Calculated properties

Formula	Symmetry	Case	Theory	Remark	Result
AuSbSn	#216	-	r²SCAN	-	isotropic aggregate VS 1.012 km/s; Debye temperature (elastic) 115.6 K
Co₄SnZn₃	#139	-	r²SCAN	-	formation enthalpy 0.12 eV atom⁻¹
SrGe2Te3	Immm	-	PBEsol	doubtful	me* 0.12 m₀
As₂FeHf₄Zr₂	#38	uniaxially strained by -2% along [010]	HSE12	-	calculated bandgap 0.00 eV